pyrochlore Bi2O7Sn2
functional: r2SCANh
theoretical band gap: 3.8 eV
experimental value: Bi2O7Sn2 (phase not stated): optical gap = 2.75 eV (Tauc plot, hydrothermal powder, UV-vis diffuse reflectance)

tetragonal Bi2OSe2 in P4/nmm
functional: G0W0 with spin-orbit coupling
theoretical band gap: 0.7 eV

orthorhombic N6Sr in Fddd
functional: r2SCANh
theoretical band gap: 4.9 eV

orthorhombic Be2InN4Sb in Pmn21
functional: HSE06 hybrid DFT
theoretical band gap: 2.7 eV

tetragonal ordered MgTe0.25Se0.5S0.25 in I-42m
functional: r2SCAN meta-GGA
theoretical band gap: 3.1 eV

cubic BaF6KLiZn in F-43m
functional: HSE06 hybrid DFT
theoretical band gap: 8.3 eV

Li2Ti12O25 in P1
functional: GW (G0W0 from r2SCAN)
theoretical band gap: 4.9 eV

hexagonal Nb3NiS6 in P6322
functional: r2SCAN meta-GGA
theoretical band gap: 0.0 eV
experimental value: band gap = 0 eV (metallic, no gap)